DFT (r2SCAN) run on RuCo3Ge3Si (space group R3, no. 146), neutral Ge_Ru, 32 atoms per supercell, pure elements as reference (remark: doubtful: it includes the strain energy of another functional's geometry) finished: defect formation enthalpy ΔHf = 4.02 eV